Computed values

In2GaP2As (Cm); hybrid DFT (HSE06); E_form -0.4 eV per atom
Pb₄SnSe₂Te₃ (#107); hybrid DFT (HSE06); E_form -0.5 eV per atom
Ag₄CdGe₂S₇ (#9); PET-OMat-S (machine-learned potential); E_form -0.3 eV per atom
Nb₂MoGe₂ (#127); SCAN (remark: doubtful: it includes the strain energy of another functional's geometry); E_form -0.4 eV per atom